Calculated properties

| Formula | Case | Method | Remark | Result |
|---|---|---|---|---|
| Si(100)-(2×1), with one H on each dimer atom | band of the Ru-C stretch of CH bonded to two C and Ru (mixed with the motion of the slab's own bonds; Ru-Si stretch of Si bonded to Ru and four Si; the lower in wavenumber of 2 such; one mode per cell) at the reacting site after the step Si-H* + RuCp2 → Si-Ru(C5H5)* + CpH, 1.2 nm² cell | r2SCAN+rVV10 | the product may have lower forms; less sure, as it couples to atoms that were held | ν̃_harm 346 1/cm; harmonic wavenumber after deuteration (H → D) 335 1/cm |
| (101)-oriented alpha-cristobalite SiO2 with 4.9 Q3 Si-OH surface sites per nm² | band of the C-C stretch of CH2 bonded to C and Si (mixed with the rock of CH3 bonded to C; C-C stretch of CH3 bonded to C; the lower in wavenumber of 2 such; one mode per cell) at the reacting site after the step O-H* + Si(nPr)(OMe)3 → O-Si(nPr)(OMe)2* + MeOH, computational cell 1.6 nm² in area | rev-vdW-DF2 | such values missed their lab check in r2SCAN+rVV10; the product may have lower forms | ν̃_harm 870 1/cm |